Simulation summary

Formula & Symmetry & System & Method & Remark & Result \\
\hline
H$_2$ on the Al-precovered (13.8 atoms nm⁻²), Al/Sc-terminated Al$_3$Sc(111) surface & - & periodic surface cell of 1.16 square nanometres & optB88-vdW//rev-vdW-DF2 & the same calculation in rev-vdW-DF2 missed its lab check on clean surfaces; it binds differently on the clean surface & change in adsorption energy from the clean surface (positive if weaker) 0.21 eV \\
gas-phase reaction MoH2Cp2 + Si(NH2)3 → MoHCp2 + SiH(NH2)3 & - & second reactant: a molecular model of a K centre, which is a threefold Si with an unpaired electron; surface modeled: silicon nitride & PW6B95-D3(BJ)//ωB97X-D3(BJ) & not checked against measurements & activation enthalpy at 298 K (from separated reactants, doublet path) -55.7 kJ/mol \\
cubic Pd (palladium) & Fm$\bar{3}$m & interstitial N atom (N$_\text{i}$), NH$_3$/H$_2$ atmosphere at 1 bar per gas, in the absence of compound formation & RPBE on rescaled r2SCAN geometries & the same calculation in r2SCAN missed its lab check on heats of solution; run without spin, though r2SCAN would give the crystal moments & log10 of the solubility in N atoms per host atom (100 °C) -27.7; log10 of the solubility in N atoms per host atom (400 °C) -14.6; log10 of the solubility in N atoms per host atom (800 °C) -8.3 \\
chlorine at the coincidence-lattice interface between the (111) face of Ir and the (001) face of TiN & - & 1 solute per 1.02 nm², 16:11 surface unit cell match, twist angle 4.3°, TiN strain 3.6% and 0.3% & r²SCAN & not checked against measurements; an idealized interface, with no sites tried inside the TiN & segregation energy from a substitutional site in bulk Ir (negative if bound) (most stable site) -2.36 eV \\
cubic CdTe (cadmium telluride) & F$\bar{4}$3m & 30° Shockley partial, Burgers vector 1/6⟨112⟩, line along ⟨110⟩, glide plane (111), core structure: glide set, unreconstructed, dipole array with cores 22 Å apart & HSE06 on r2SCAN geometries & this method missed its lab check & highest filled level above the bulk valence band (over both cores, with a bulk gap of 1.52 eV) 0.39 eV; lowest empty level above the bulk valence band (over both cores, with a bulk gap of 1.52 eV) 1.46 eV \\
amorphous In-Ga-Zn oxide (In:Ga:Zn = 1:1:4) & - & O atom (bonded to 4 Zn; 3.38 Å from the defect) at interstitial H (charge +1; as a hydroxyl; nearest metals Zn at 2.3 Å, Zn at 2.5 Å, Zn at 2.5 Å, In at 2.6 Å and Ga at 2.7 Å) & HSE06 on r2SCAN geometries & such values missed their lab check; a learned potential made the glass & quadrupole coupling C_Q of ¹⁷O -3.06 MHz \\
gaseous BCl(OtBu)⁻ & - & singlet, in loosely held pieces, anion of: (tert-butoxo)chloroboron & ωB97X-D3(BJ) & - & B-Cl distance 6.437 Å; B-O distance 1.263 Å \\
MoO$_2$Br$_2$ + Si$_2$H$_6$ → MoO(SiH$_3$O)(SiH$_3$)Br$_2$ (addition, gas phase) & - & - & transition-state theory with Eckart tunneling on ωB97M-V//ωB97X-D3(BJ) & not checked against measurements; may be far slower at low pressure & log10 of the rate constant in cm³ molecule⁻¹ s⁻¹ (100 °C, high-pressure limit) -34.4; log10 of the rate constant in cm³ molecule⁻¹ s⁻¹ (200 °C, high-pressure limit) -30.4; log10 of the rate constant in cm³ molecule⁻¹ s⁻¹ (300 °C, high-pressure limit) -27.7; log10 of the rate constant in cm³ molecule⁻¹ s⁻¹ (400 °C, high-pressure limit) -25.8 \\
gaseous ZrCl2(OiPr)⁻ & - & singlet, anion of: dichloro(isopropoxo)zirconium & r2SCAN-D4//ωB97X-D3(BJ) & - & electronic energy of the triplet relative to the singlet 0.05 eV \\
4H-SiC (P63mc) with Sb on 1.56% of the C sites (7.6×10²⁰ cm⁻³) & - & periodic array of neutral dopants, site beside 4 Si (hexagonal), at the undoped r2SCAN lattice, site symmetry 3m, no spin-orbit coupling & r²SCAN & not checked against measurements; another form is close in energy, and other methods may prefer it & number of free electrons per dopant 1 \\
diamond cubic silicon & Fd$\bar{3}$m & interstitial Ta atom (Ta$_\text{i}$), charge +1, spin 1, about C3v symmetry, nucleus: Si with 4 Si at 2.33 to 2.46 Å and 1 Ta at 2.44 Å, 2.44 Å from the atom with the most spin & DD-PBE0 on HSE06 geometries & the ground state is unsure; sensitive to the k-mesh; the isotropic part lacks core polarization & isotropic ²⁹Si hyperfine coupling a 7.27 MHz; axial ²⁹Si hyperfine coupling b (A∥ = a + 2b) 0.16 MHz \\
thermal ALD of RhAl on Al/Rh-terminated RhAl(110) from RhCp(CO)2, then AlH3(N(CH3)3) & - & doses: 10 Pa for 2 s then 100 Pa for 10 s, with 5 s purges & a mean-field microkinetic model on rev-vdW-DF2 (worse than guessing on published processes) & this model missed its lab check; the model has no sink for the precursor's carbon, so any that stays limits growth; by-products leave only because the model's crowding weakens their binding; growth, off the film's composition, with solid C favoured; the co-reactant alone keeps depositing its own metal & net Al growth per cycle (100 °C) 24 atoms/nm²; net Rh growth per cycle (100 °C) 1.4 atoms/nm² \\
a regular Hf-O bond near the interface of amorphous HfO2 on amorphous InGa3Zn2O8 & - & 3.0 Å into the amorphous HfO2 from interface 1, total charge 0, reaction: Hf-O + H2O → Hf-OH + H-O & HSE06 & one path at one site in one model; a route with other bond changes is lower; an end point may not be fully relaxed; may include a change elsewhere in the stack; the path dips below its start; the reactants have a lower arrangement; not checked against measurements & forward barrier 1.01 eV \\
gas-phase reaction YCl3(NH3) → YCl3 + NH3 & - & - & r2SCAN-D4//PBE0-D3(BJ) & not checked against measurements & bond dissociation enthalpy at 298 K 141.9 kJ/mol \\
α-cristobalite SiO2(101) with 4.9 single silanols per nm² & - & band of the Si-O stretch of OH bonded to Si (mixed with the motion of the slab's own bonds; bend of OH bonded to Si; the higher in wavenumber of 2 such; one mode per cell) at the reacting site after the step O-H* + HfCl4 → O-HfCl3* + HCl, 1.6 nm² cell & PBEsol & the product may have lower forms & mean length of the stretching bonds 1.628 Å \\
uncovered (110) face of molybdenum & - & C atom (bonded to 3 H and C) of intact adsorbed EtCOOH, surface coverage 0.89 nm⁻² & PBEsol ΔSCF on r2SCAN+rVV10 geometries & not checked against measurements & core-level C 1s binding-energy shift (relative to C bonded to 3 H and C in gaseous EtCOOH, after adding the adsorbate-free surface's work function) -1.54 eV \\
gas-phase dissociative electron attachment e⁻ + BH(NEt2) → BH + NEt2⁻ & - & - & r2SCAN-D4//ωB97X-D3(BJ) & not checked against measurements & thermochemical threshold energy at 0 K 4.28 eV \\
bare W(110) & - & surface W atom (bonded to 10 W, and to O of the adsorbate; 0.1 Å above the adsorbate-free surface's top heavy atom; one of 2 alike) beside the adsorbed product of the step MoO2Cl* → MoO2* + Cl* (earlier: MoO2Cl2 dissociates at its bond to Cl), coverage 0.88 per nm² & r2SCAN ΔSCF on r2SCAN+rVV10 geometries & its lab check passed, but had no case like this; the product may have lower forms & core-level W 4f7/2 binding energy (from the Fermi level, calibrated to one measured line) 31.42 eV; core-level W 4f7/2 binding-energy shift (relative to the substrate's own line) 0.03 eV; initial-state part of the W 4f7/2 shift (relative to the substrate's own line) 0.17 eV; final-state (screening) part of the W 4f7/2 shift (relative to the substrate's own line) -0.14 eV \\
SiH3(NMe2) adsorbed on a free monolayer of WS2 & - & molecularly adsorbed at 0.72 per nm² & r2SCAN+rVV10 & not checked against measurements & adsorption energy (negative if bound) -0.45 eV \\
a-InGaZnO$_4$ (cooling rate 3 K/ps) & - & Zn atom (bonded to 4 O; 2.87 Å from the defect) at an O vacancy holding two H (charge 0; as two H on metals; the missing O was bonded to 2 In, 1 Ga and 1 Zn; nearest metals Ga at 1.7 Å, Zn at 2.0 Å, In at 2.2 Å, In at 2.6 Å and Zn at 3.3 Å) & LAK on r2SCAN geometries & such values missed their lab check; a learned potential made the glass & quadrupole coupling C_Q of ⁶⁷Zn 17.7 MHz \\
amorphous gallium-zinc oxide (1:5 Ga:Zn) & - & Zn atom (bonded to 4 O at 1.90 to 2.04 Å), defect-free quenched configuration #1 & HSE06 on r2SCAN geometries & such values missed their lab check; a learned potential made the glass & quadrupole coupling C_Q of ⁶⁷Zn -20.1 MHz \\
surface reaction CH$_3$N(CH$_2$)CH$_2$C(CH$_2$)O_ads → CH$_2$N(CH$_2$)CH$_2$C(CH$_2$)O_ads + H_ads on single-crystal Cu(111) & - & - & harmonic transition-state theory on optB88-vdW//rev-vdW-DF2 & the same calculation in rev-vdW-DF2 missed its lab check on barriers & log10 of the forward rate constant in s⁻¹ (200 °C) 5.3; log10 of the forward rate constant in s⁻¹ (300 °C) 6.8; log10 of the forward rate constant in s⁻¹ (400 °C) 7.9; log10 of the backward rate constant in s⁻¹ (300 °C, per site at unit coverages) 10.8 \\
P42/nmc tetragonal HfO$_2$, Mg on 3.12% of cation sites, compensating O vacancies on 1.56% of O sites & - & on a (111) polar-phase template at -3% epitaxial strain, in its own energetically favored orientation, one Hf$_{31}$MgO$_{63}$ quasirandom configuration & r2SCAN+rVV10 & the tetragonal cell is distorted, and is tetragonal only on average & density 10.086 g/cm³; effective polar phonon frequency 318 cm-1 \\
unsupported (100) nanosheet comprising 5 cationic layers of antipolar Pbca-HfO$_2$ & - & 10.0 x 5.2 x 5.0 Å reference cell for hkl, uncovered surfaces & one-shot HSE06 on r2SCAN+rVV10 orbitals and geometries & not checked against measurements & surface energy (mean of both faces) 2.01 J/m2; energy relative to the bulk monoclinic (P21/c) phase 715.7 meV per cation; energy of the crystal that it was cut from relative to the bulk monoclinic (P21/c) phase 56.9 meV per cation \\